Computed values

Within optB88-vdW, cubic BaTiO₃ in Pm3̄m, No. 221 ((001) plane strained biaxially by +1.5%, remaining dimensions unchanged) is found to have a hole effective mass mh* harmonically averaged over directions of 1.161 m_0, an E_strain of 7.035 meV atom⁻¹ and an average of the two in-plane principal stresses (tension taken as positive) of 5.492 GPa.

Within DFT-PBE, Au1 Na3 O2 in R3̄c, No. 167 (remark: doubtful) is found to have a hole effective mass mh* harmonically averaged over directions of 2.854 m_0.

Na4SnS4 in P-421c (-1% uniaxial strain along [110]) was studied in DFT-PBE, where its hole effective mass mh* harmonically averaged over directions equals 1.035 m_0, its E_strain equals 0.322 meV atom⁻¹ and its tension-positive uniaxial stress equals -0.295 GPa.

Mo1 Se1 Te1 in P6₃mc, No. 186 (at a pressure of 8 GPa) was studied in DFT (LDA), where its hole effective mass mh* harmonically averaged over directions equals 0.928 m_0.

CuAu-ordered Al₀.₅Ga₀.₅N in P4̄m2, No. 115 was studied in DFT (LDA), where its hole effective mass mh* harmonically averaged over directions equals 0.528 m_0.

As1 Cl1 O4 Y4 in P2/m, No. 10 (+1% axial strain along [010] at fixed cross-section) was studied in DFT-r2SCAN (remark: doubtful), where its hole effective mass mh* harmonically averaged over directions equals 0.756 m_0.

Sr2HfTiO6 in Amm2 (-1% biaxial strain in the (001) plane) was studied in DFT (LDA) (remark: doubtful), where its hole effective mass mh* harmonically averaged over directions equals 1.329 m_0.

Within PBEsol+D3(BJ), alpha-SnCN2H5I3 in Amm2 (+1.5% uniaxial strain along [010]) is found to have a hole effective mass mh* harmonically averaged over directions of 0.090 m_0.